Calculated properties

Task: estimate the r2SCAN+rVV10 result for K2TeS3 in P21/c (at 300 K).
Answer: lattice thermal conductivity 0.80 W m-1 K-1, lattice contribution to thermal conductivity in the isotopically pure limit 0.80 W m-1 K-1, phonon thermal conductivity for a grain size of 100 nm 0.69 W m-1 K-1, thermal diffusivity due to phonons 0.63 mm²/s, C_V per unit volume 1.26 MJ/(m³ K) and heat-capacity-weighted phonon–phonon linewidth in per cent of frequency 4.5